Simulation summary

A substitutional selenium impurity at the oxygen site (SeO) (next to 3 Ga) in ZnGa2GeO6 (P-3m1, #164) (1-in-24 replacement) was studied in DFT (r2SCAN), where its cell parameter a equals 3.037 Å, its average distance from the dopant site to its 3 nearest neighbors equals 2.367 Å and its relative change in mean atomic volume equals 11.32 %.
PdCu2Se4 (Imma) was studied in DFT (r2SCAN), where its cell parameter a equals 7.114 Å, its unit cell dimension b equals 7.323 Å and its c equals 10.64 Å.
A substitutional copper impurity at the nickel site (CuNi) (site 1 of 4) in Ni2InSn (Pmm2, #25) (1-in-12 replacement) was studied in DFT (r2SCAN), where its cell parameter a equals 4.382 Å, its unit cell dimension b equals 5.226 Å, its c equals 8.955 Å, its average distance from the dopant site to its 10 nearest neighbors equals 2.638 Å and its relative change in mean atomic volume equals 0.606 %.
Cd3ZnS3Te (R3m, #160) was studied in DFT (r2SCAN), where its cell parameter a equals 8.345 Å and its c equals 10.37 Å.
Within DFT (r2SCAN), a substitutional cadmium impurity at the indium site (CdIn) in InSn (P-6m2, #187) (1-in-18 replacement) (remark: doubtful: the k-mesh, or the interpolation on it, may be too coarse) is found to have a cell parameter a of 3.255 Å and a c of 5.805 Å.
Within DFT (r2SCAN), RuNi2Cu (Cm, #8) is found to have a cell parameter a of 4.440 Å, a unit cell dimension b of 2.563 Å and a c of 8.400 Å.
Within DFT-PBEsol, MnFeCoPt (P4mm, #99) is found to have a cell parameter a of 2.727 Å and a c of 19.55 Å.
Within DFT (r2SCAN), Cd3SSeTe (Cc, #9) is found to have a cell parameter a of 13.10 Å, a unit cell dimension b of 7.589 Å and a c of 8.355 Å.
Within DFT-PBEsol, cubic Laves phase YCo2 (Fd-3m, #227) is found to have a cell parameter a of 7.061 Å. In the lab, YCo2 (Fd-3m) shows a = 7.21 Å (MgCu2 type (C15)).
Within DFT (r2SCAN), TiNb7Al4C4 (P3m1, #156) is found to have a cell parameter a of 3.095 Å and a c of 27.91 Å.
A substitutional gallium impurity at the silicon site (GaSi) (site 3 of 3) in ordered Si0.5Ge0.5 (Pmma, #51) (1-in-24 replacement) was studied in DFT (r2SCAN), where its cell parameter a equals 3.930 Å, its unit cell dimension b equals 3.918 Å, its c equals 16.72 Å, its average distance from the dopant site to its 4 nearest neighbors equals 2.413 Å and its relative change in mean atomic volume equals 0.311 %.
Te substituting for Sb in In4P2AsSb (P-4m2) (1 in 4) was studied in DFT (r2SCAN), where its cell parameter a equals 4.341 Å, its c equals 12.29 Å, its average distance from the dopant site to its 4 nearest neighbors equals 2.894 Å and its relative change in mean atomic volume equals 1.136 %.
AuB (Fmmm) was studied in DFT (r2SCAN), where its cell parameter a equals 5.941 Å, its unit cell dimension b equals 5.905 Å, its c equals 6.570 Å, its ρ equals 11.98 g/cm^3, its average nearest-neighbor distance equals 1.958 Å and its average distance from Au to its 4 nearest neighbors equals 2.244 Å.
Pt substituting for Pd (12-fold site) in ZrPd7As2 (Fmmm) (1 in 21) was studied in DFT (r2SCAN), where its cell parameter a equals 5.739 Å, its unit cell dimension b equals 5.738 Å, its c equals 20.05 Å, its average distance from the dopant site to its 12 nearest neighbors equals 2.844 Å and its relative change in mean atomic volume equals 0.072 %.
Ba2TmCu3O6 (P4/mmm, #123) was studied in DFT-PBEsol, where its cell parameter a equals 3.809 Å, its c equals 11.83 Å, its ρ equals 7.062 g/cm^3, its average nearest-neighbor distance equals 2.057 Å and its shortest interatomic distance d_min equals 1.783 Å. When Ba2TmCu3O6 (P4/mmm) is measured, a = 3.849, c = 11.788 Å (tetragonal, oxygen-deficient).
Within hybrid DFT (HSE06), K2PbSeTe (P-1, #2) is found to have a cell parameter a of 9.460 Å, a unit cell dimension b of 4.577 Å and a c of 9.918 Å.